First-principles data

crystal & case & theory & result \\
\hline
third transition state in the aqueous cleavage of the Si-Si bond of SiF3-SiH3 (a cluster model of silicon) by F⁻ & 3 further explicit waters, etchant at 1 mol/L, associative path; at this point: Si-Si breaks and 2 H transfers & ωB97M-V/SMD//B3LYP-D4 & Wiberg index of the scissile Si–Si bond to the leaving group 0.13; q_IAO(central Si) 2.03 e; leaving-silicon IAO charge -0.27 e \\
first transition state in the aqueous cleavage of the Si-Si bond of SiH2(OH)-Si(SiH3)3 (a cluster model of silicon) by F⁻ & 3 further explicit waters, etchant at 1 mol/L, associative path; at this point: Si-F forms & ωB97M-V/SMD//B3LYP-D4 & Wiberg index of the scissile Si–Si bond to the leaving group 0.91; q_IAO(central Si) 0.95 e; leaving-silicon IAO charge -0.22 e; WBI of the forming Si–F bond 0.19 \\
intermediate in the aqueous oxidation of the Si-Si bond of Si(AsH2)(SiH3)(OH)-SiH3 (a cluster model of silicon with arsenic) by peracetic acid & 3 further explicit waters, etchant at 1 mol/L, multistep oxidation; at this point: adduct & ωB97M-V/SMD//B3LYP-D4 & Wiberg index of the scissile Si–Si bond to the leaving group 0.90; q_IAO(central Si) 0.81 e; leaving-silicon IAO charge 0.33 e \\
first transition state in the aqueous oxidation of the Si-Si bond of Si(OH)3-SiH3 (a cluster model of silicon) by H2O2 & 3 further explicit waters, etchant at 1 mol/L, multistep oxidation; at this point: Si-O forms and H transfer & ωB97M-V/SMD//B3LYP-D4 & Wiberg index of the scissile Si–Si bond to the leaving group 0.88; q_IAO(central Si) 1.51 e; leaving-silicon IAO charge 0.27 e; WBI of the forming Si–O bond 0.36 \\
first intermediate in the aqueous cleavage of the Si-Si bond of SiF3-Si(SiH3)3 (a cluster model of silicon) by water & 3 further explicit waters, in pure water, associative path; at this point: adduct & ωB97M-V/SMD//B3LYP-D4 & Wiberg index of the scissile Si–Si bond to the leaving group 0.85; q_IAO(central Si) 1.70 e; leaving-silicon IAO charge -0.29 e; Si–O Wiberg index for the newly created bond 0.66 \\
second transition state in the aqueous oxidation of the Si-Si bond of Si(SiH3)2F-SiH3 (a cluster model of silicon) by peracetic acid & 3 further explicit waters, etchant at 1 mol/L, multistep oxidation; at this point: Si-O forms, Si-Si breaks, O-O breaks and 2 H transfers & ωB97M-V/SMD//B3LYP-D4 & Wiberg index of the scissile Si–Si bond to the leaving group 0.72; q_IAO(central Si) 0.71 e; leaving-silicon IAO charge 0.40 e \\
the transition state in the aqueous cleavage of the Si-Si bond of Si(SiH3)F2-SiH3 (a cluster model of silicon) by acid hydrolysis with H3O⁺ & 3 further explicit waters, etchant at 1 mol/L, direct path with no adduct; at this point: Si-O forms, Si-Si breaks and H transfer & ωB97M-V/SMD//B3LYP-D4 & Wiberg index of the scissile Si–Si bond to the leaving group 0.14; q_IAO(central Si) 1.59 e; leaving-silicon IAO charge -0.21 e; WBI of the forming Si–O bond 0.69 \\
first intermediate in the aqueous cleavage of the Si-Si bond of Si(SiH3)(OH)2-SiH3 (a cluster model of silicon) by OH⁻ & 3 further explicit waters, etchant at 1 mol/L, associative path; at this point: adduct & ωB97M-V/SMD//B3LYP-D4 & Wiberg index of the scissile Si–Si bond to the leaving group 0.74; q_IAO(central Si) 1.23 e; leaving-silicon IAO charge 0.12 e \\
first intermediate in the aqueous oxidation of the Si-Si bond of SiH2(OH)-Si(GeH3)3 (a cluster model of SiGe) by H2O2 & 3 further explicit waters, etchant at 1 mol/L, multistep oxidation; at this point: adduct & ωB97M-V/SMD//B3LYP-D4 & Wiberg index of the scissile Si–Si bond to the leaving group 0.85; q_IAO(central Si) 0.97 e; leaving-silicon IAO charge -0.10 e \\
intermediate in the aqueous cleavage of the Si-Si bond of Si(SiH3)F2-SiH3 (a cluster model of silicon) by HF with H3O⁺ & 3 further explicit waters, etchant at 1 mol/L, its parts already together, associative path; at this point: adduct & ωB97M-V/SMD//B3LYP-D4 & Wiberg index of the scissile Si–Si bond to the leaving group 0.93; q_IAO(central Si) 1.16 e; leaving-silicon IAO charge 0.32 e \\
the second transition state in the aqueous oxidation of the Si-Si bond of SiH(SiH3)2-SiH3 (a cluster model of silicon) by H2O2 with HF & 3 further explicit waters, etchant at 1 mol/L, its parts already together, multistep oxidation; at this point: Si-O forms, Si-Si breaks, O-O breaks and 2 H transfers & ωB97M-V/SMD//B3LYP-D4 & Wiberg index of the scissile Si–Si bond to the leaving group 0.75; q_IAO(central Si) -0.01 e; leaving-silicon IAO charge 0.63 e; WBI of the forming Si–O bond 0.14 \\
first intermediate in the aqueous cleavage of the Si-Si bond of SiH(OH)-SiH2 in the ring SiH(OH)(SiH2)3 (a cluster model of amorphous silicon) by OH⁻ & 3 further explicit waters, etchant at 1 mol/L, associative path; at this point: adduct & ωB97M-V/SMD//B3LYP-D4 & Wiberg index of the scissile Si–Si bond to the leaving group 0.91; q_IAO(central Si) 0.86 e; leaving-silicon IAO charge 0.12 e \\